DFT results

HSE06 ΔSCF on r2SCAN geometries predicts that an In atom (neighbours O at 2.02, 2.08, 2.18 and 2.49 Å; H at 1.78 Å; nearest metal In at 3.12 Å; 1.78 Å from the defect) at interstitial H (charge -1; as H on metal; nearest metals In at 1.8 Å, In at 2.0 Å, Ga at 2.8 Å, Ga at 2.8 Å and In at 3.2 Å) in amorphous In-Ga oxide (In:Ga = 1:5) (remark: not checked against measurements; a learned potential made the glass; usually not the lowest form at this charge; includes a lasting rearrangement of the glass; without the cell's charged background, about 0.2 eV higher per unit of positive charge) has an In 3d core-level shift (CLS) from the mean In binding energy in the pristine film of 0.04 eV.

DFT-HSE06 predicts that an As vacancy with extra F near the In-terminated InAs(001)/Al<sub>2</sub>O<sub>3</sub> interface (2.0 Å inside InAs from interface 1, the cation-terminated top InAs (001) surface capped by Al<sub>2</sub>O<sub>3</sub>) (remark: one site in one model; a nearby site is lower; a lower state of another sort isn't counted; includes a wider rearrangement of the stack; the defect moves or rebonds away from this site; its depth differs with its charge; not checked against measurements) has a fluorine binding energy (positive when bound, relative to the free atom) for a charge-conserving reaction at q = +1 of 3.58 eV and an E<sub>bind</sub>(F) (isolated-atom reference, exothermic positive, E<sub>F</sub> = E<sub>CBM</sub> of InAs) of 4.09 eV.

LAK on r2SCAN geometries gives an O atom (bonded to 1 In and 2 Ga; 3.63 Å from the defect) at an O vacancy (charge 0; the missing O was bonded to 1 In and 2 Ga; nearest metals Ga at 1.5 Å, In at 1.5 Å, Ga at 2.5 Å, Ga at 3.3 Å and In at 3.4 Å) in amorphous In-Ga-O with In:Ga = 1:2 (remark: such values missed their lab check; a learned potential made the glass) a C_Q (e²qQ/h) of ¹⁷O of 5.08 MHz.

transition-state theory on HSE06-D3(BJ)//r2SCAN+rVV10 predicts that the etch step (*Ge)2(*GeH)Si(OH) + HF(g) + HF(g) → (*Ge)2(*GeH)SiF + HF(g) + H2O(g) (HF replacing OH, with a second HF as the proton's relay) on Si0.5Ge0.5(100), with OH on each dimer's Si and H on its Ge, on alternate sides of the row (at the Si that starts bonded to O at 1.66, Ge at 2.39, Ge at 2.39 and Ge at 2.46 Å, whose 1.66 Å bond breaks, 1.22 nm² cell) (remark: r2SCAN+rVV10 missed its lab check on barriers; one random arrangement of the alloy) has a log10 of the elementary-step rate constant in s⁻¹ from the adsorbed state at T = 25 °C of -5.7, a log10 of the elementary-step rate constant in s⁻¹ from the adsorbed state at T = 250 °C of 1.9 and a log10 of the elementary-step rate constant in s⁻¹ from the adsorbed state at T = 600 °C of 5.9.

ωB97M-V/C-PCM//B3LYP-D4 predicts that the cleavage of the Si-N bond in Si(NH<sub>2</sub>)<sub>2</sub>(OH)-N(SiH<sub>3</sub>)<sub>2</sub> (Si3N4 cluster model) by aqueous HF in the presence of H<sub>3</sub>PO<sub>4</sub> (associative mechanism, 3 additional explicit waters, preformed etchant complex at 1 mol/L) (remark: this method missed its lab check; probably overstates the barrier, as another protonated group would leave first; ωB97M-V's Si-N barriers are far below those from measured etch rates) has a maximum Gibbs energy rise from the reactants or any minimum to a later transition state at 25 °C of 58.4 kJ mol⁻¹ and a per-bond log10 TST rate (rate in s⁻¹) for 1 M preassociated etchant at T = 25 °C of 2.6.

PBEsol ΔSCF on r2SCAN+rVV10 geometries gives a C atom (bonded to 3 H and N; the higher in binding energy of 2 such) of intact adsorbed 1,3-dimethylimidazol-2-ylidene on monoclinic ZrO<sub>2</sub>(-111) hydroxylated to 4.5 bridged OH groups/nm² (surface coverage 0.75 nm⁻²) (remark: its lab check passed, but had no case like this; a bond of the surface opens) a C 1s binding energy (referenced to the vacuum level of the adsorbate-free surface, calibrated to one measured line) of 291.35 eV.

LAK with a full core hole on r2SCAN geometries gives an O atom (neighbours Zn at 1.93 Å (which has 5 O), Zn at 1.95 Å (5 O), Ga at 1.98 Å (5 O), Zn at 2.36 Å (5 O)) in reduced-density amorphous InGaZnO<sub>4</sub> (ρ = 5.53 g cm⁻³) (quenched structure 5, no defects, broadening of 1 eV, energy axis shifted so the ZnO peak matches experiment) (remark: such values missed their lab check; a learned potential made the glass) an oxygen K-edge XAS onset (0.25 Mb cross-section threshold) of 531.78 eV, an O K-edge XAS intensity-weighted average energy (IWAE, 528–548 eV) of 538.80 eV, an O K-edge XANES peak energy (peak 1 of 3) of 533.9 eV, an O K-edge NEXAFS peak energy (2nd peak out of 3) of 539.0 eV and an O K-edge absorption peak energy (3rd of 3 peaks) of 542.2 eV.

HSE06 on r2SCAN geometries predicts that an O atom (bonded to 3 In and 1 Ga at 1.94 to 2.29 Å) in amorphous InGaZnO_x (In/Ga/Zn molar ratio 10/1/1) (defect-free, melt-quenched sample 5) (remark: such values missed their lab check; a learned potential made the glass) has a C_Q (e²qQ/h) of ¹⁷O of 5.17 MHz.

RPBE gives Bi at the Σ17 (530)[001] symmetric tilt grain boundary in bcc Mo (one solute atom per 0.87 nm²) (remark: only its sign in r2SCAN was checked against measurements) a ΔW<sub>sep</sub> per solute atom (Rice-Wang), as-cleaved solute site, negative for embrittlement of -2.16 eV.

DFT-r2SCAN gives an ordered alloy with N on 1 of 8 P sites in InP [F-43m] (neutral In8P7N cell of symmetry F-43m, in tension along [111], other stresses relaxed) (remark: not checked against measurements; the functionals may not fail in the same way; earlier instabilities weren't tested) a relative change in theoretical tensile strength σ<sub>th</sub> vs. the pure host of -20.6 %.

LAK on r2SCAN geometries predicts that a Ga atom (bonded to 5 O; 3.46 Å from the defect) at an O vacancy holding one H (charge +1; as H on metal; the missing O was bonded to 1 In, 1 Ga and 2 Zn; nearest metals Zn at 1.9 Å, Zn at 2.0 Å, Ga at 2.4 Å, In at 2.4 Å and Zn at 2.9 Å) in amorphous InGaZnO_x (In/Ga/Zn molar ratio 1/3/6) (remark: such values missed their lab check; a learned potential made the glass) has a C_Q(⁷¹Ga) of -26.4 MHz.

DFT-PBEsol predicts that a perovskite SrZrO<sub>3</sub> supercell of 8 formula units with 2 Zr replaced by Ta and 1 Sr removed (energetically preferred among sampled configurations, mechanically free, P1 structure) (remark: not checked against measurements) has a softest optical mode frequency at Γ (39 atoms per cell, LO-TO splitting not included) of 67 cm⁻¹ and a highest Γ-point optical phonon frequency (39-atom cell, without LO-TO splitting) of 828 cm⁻¹.

optB88-vdW on rev-vdW-DF2 geometries predicts that an ordered monolayer of the phosphonic acid C18H39O3P (R-PO(OH)2 → RPO3H* + ½ H2, R = octadecyl) on bare W(110) (remark: this kind of calculation missed its lab check) has an energetically most favorable coverage on a per-molecule basis (out of 3.54, 4.04 and 4.72) of 4.72 molecules/nm².

DFT (LDA) predicts that a bilayer of SnSSe (Se-Sn-S from the bottom) on SnSe2 sliding from AbC AbC to AbC BcA stacking (sites lettered from the bottom, anions in capitals, strained to a common lattice) (remark: not checked against measurements) has a max. interlayer shear stress τ<sub>max</sub> leaving AbC AbC stacking order of 650 MPa.

r2SCAN+rVV10 gives MeOH adsorbed on bare tetragonal W2N(001), of the β-Mo2N type (coverage 0.68 × 10¹⁴ cm⁻², molecular state) (remark: the surface is metastable, as it has a lower form) a shortest O-W bond length between adsorbate and surface of 2.21 Å, a largest-magnitude change in C-O bond length on adsorption (signed) of 0.026 Å, a largest-magnitude change in O-H bond length on adsorption (signed) of 0.010 Å and a largest-magnitude change in C-H bond length on adsorption (signed) of -0.005 Å.

DFT-r2SCAN gives an O atom (bonded to 1 Ga and 2 Zn; 3.39 Å from the defect) at an O vacancy holding one H (charge -1; as H on metal; the missing O was bonded to 2 Ga and 1 Zn; nearest metals Ga at 1.4 Å, Ga at 1.6 Å, Zn at 1.7 Å, Zn at 3.2 Å and Zn at 3.3 Å) in amorphous Ga-Zn oxide (Ga:Zn = 1:5) (remark: such values missed their lab check; a learned potential made the glass; it may ionize in a larger cell; metals trap two of the electrons, and in HSE06 such forms are almost never as stable as charge +1) a C_Q (e²qQ/h) of ¹⁷O of 3.70 MHz and an asymmetry parameter of the nuclear quadrupole interaction of 0.67.